DFT results

Q: What does r²SCAN+rVV10 give for scheelite-type YVO4(001) surface?
A: The ionization potential is 7.6 eV.

Task: estimate the r²SCAN result for monoclinic KYSiS4(001) surface (P2_1).
Answer: ionization potential 4.5 eV

Task: estimate the r²SCAN result for orthorhombic SrGa2S4(011) surface (Cccm).
Answer: ionization potential 6.7 eV

Task: estimate the r²SCAN+rVV10 result for rhombohedral Rb4BaI6(11-20) surface (R-3c).
Answer: ionization potential 5.8 eV

Q: What does r²SCAN+rVV10 give for monoclinic ZnAl2Se2S2(100) surface (C2)?
A: The ionization potential is 6.2 eV.

Task: estimate the r²SCAN result for the (110) surface of Mg2CdSe3 (Cmc21).
Answer: ionization potential 6.5 eV

Q: What does r²SCAN give for orthorhombic ZnScAlO4(110) surface (Cmcm)?
A: The ionization potential is 6.3 eV.

Task: estimate the r²SCAN result for orthorhombic HgZn3Se4(010) surface (Pmn2_1).
Answer: ionization potential 5.8 eV

Q: What does r²SCAN+U+rVV10 give for tetragonal CaCu2O2(100) surface (I4_1/amd)?
A: The ionization potential is 4.4 eV.